Simulation summary

With MACE-MPA-0 (machine-learned potential), we obtain for CaHfGeO5 (C2/c) an atomic volume of 13.7 Å³ per atom. Calculations on HgZn3Se3Te (P3m1) with DFT (LDA) (remark: doubtful: it includes the strain energy of another functional's geometry) yield a ΔEf of -0.42 eV per atom. With PET-OMAD-S (machine-learned potential), we obtain for HfSH2 (R3m) an atomic volume of 10.6 Å³ per atom. Calculations on CsK2H6N3 (Cm) with hybrid DFT (HSE06) yield a calculated density of 2.237 g cm⁻³, an average distance from each atom to its closest neighbor of 1.466 Å, a length of lattice vector a of 12.54 Å, a b-axis length of 4.673 Å, a c-axis length of 6.986 Å and an angle β between the conventional lattice vectors a and c of 110.0 °.